First-principles data

| compound | symmetry | theory | total magnetic moment per atom [Bohr magnetons per atom] |
|---|---|---|---|
| Sc$_3$NiCuSi | C2 | r²SCAN | 0.00 |
| BaLaNiRuO$_6$ | Cm | r²SCAN+U | 0.00 |
| Ca3ZnSi5O14 | P321 | HSE | 0.00 |
| orthorhombic CaSnO$_3$ | - | r²SCANh | 0.00 |